crystal & case & functional & result \\
\hline
saddle point for the gas-phase TaBr5 + H2O2 → Ta(OOH)Br4 + HBr protonolysis reaction & singlet path & ωB97X-D3(BJ) & Ta-Br distance (breaking bond) 2.84 angstrom; Mayer bond order (MBO) of the Ta–Br bond being broken 0.50; H-O distance (breaking bond) 1.44 angstrom; Mayer bond order (MBO) of the H–O bond being broken 0.20; Ta···O separation in the nascent bond 2.04 angstrom; Mayer bond order between the bond-forming Ta and O atoms 0.89 \\
the reactant complex of the gas-phase ligand exchange TaH3Br2 + AlH3 → TaH4Br + AlH2Br & singlet & ωB97X-D3(BJ) & Ta-Br bond length (bond that breaks during the reaction) 2.42 angstrom; Mayer bond order (MBO) of the Ta–Br bond cleaved during the reaction 1.18; Al-H bond length (bond that breaks during the reaction) 1.73 angstrom; Mayer bond order (MBO) of the Al–H bond cleaved during the reaction 0.39; Ta–H distance (bond formed in the reaction) 1.86 angstrom; Mayer bond order of the new Ta–H bond made by the reaction 0.55 \\